Calculations on the point defect V_Te^{0} (next to 1 La and 5 Y) in LaY3Te4 [No. 65] (relative to the pure elements, supercell of 48 atoms) with rev-vdW-DF2 (remark: doubtful: it includes the strain energy of another functional's geometry) yield an E_form of 3.22 eV. Calculations on a neutral In vacancy in Y3Pt2AgIn3 [P31m] (27-atom cell) with DFT (r2SCAN) yield an electronic density of states near the Fermi level (within about 0.4 eV) of 0.506 states/eV per atom. With ωB97X, we obtain for the point defect Fe_Rh (site 2 of 2) in RhSi3As2 [No. 1] (1 of 6 replaced) a calculated widest gap in the density of states around E_F of 5.270 eV, a calculated HOMO-LUMO gap of 5.270 eV, a total magnetization of the cell of 1 Bohr magnetons and a largest single-site spin moment (m_max) of 1.480 Bohr magnetons. Calculations on the (110) surface of AgCu4Zn5 [No. 123] (6.0 Å thick) with r2SCAN+D3(BJ)-ATM yield a γ_surf of 1.54 J m⁻². With BEEF-vdW, we obtain for Mn2CoAl [No. 216] (remark: doubtful: the moment doesn't fit the electron count, so bands are partly filled on this k-mesh) a largest single-site spin moment (m_max) of 3.213 Bohr magnetons. With DFT (r2SCAN), we obtain for the point defect Mn_Ni in La2CoNiO6 [No. 148] (1 of 4 replaced) a cell length a of 5.477 Å, a lattice parameter c of 13.12 Å, a ⟨d⟩ from the doped site to its 6 NNs of 1.919 Å and a relative change in volume per atom of 0.151 %. Calculations on the (100) surface of Pd6CuAs [I4/mmm] (8.1 Å film) with PET-MAD-S 1.6 (machine-learned potential) yield a γ_surf of 1.38 J m⁻². With PBEsol+DMFT, we obtain for the (10-11) surface of Mn3Sb2 [No. 166] (4.5 Å thick) a largest screened d-shell local moment in the paramagnetic phase of 3.093 Bohr magnetons and an instantaneous d-shell moment (maximum over sites) of 3.363 Bohr magnetons. Calculations on a neutral V vacancy (site 1 of 4) in V6WGe [Amm2] (32-atom cell) with DFT (r2SCAN) yield an electronic density of states near the Fermi level (within about 0.4 eV) of 0.924 states/eV per atom. With r2SCAN+SOC, we obtain for GeSi3C3Sn [P1] an electronic density of states near the Fermi level (within about 0.4 eV) of 0.124 states/eV per atom. With HSE06+D3(BJ), we obtain for Bi8Se5Cl [No. 166] (far configuration) (remark: doubtful: it includes the strain energy of another functional's geometry) a defect–defect interaction energy (negative if attractive) of 0.204 eV. Calculations on the point defect Ni_Zn in ZnTe (1 of 27 replaced) with DFT (r2SCAN) yield a cell length a of 6.104 Å, a ⟨d⟩ from the doped site to its 4 NNs of 2.556 Å and a relative change in volume per atom of -0.565 %.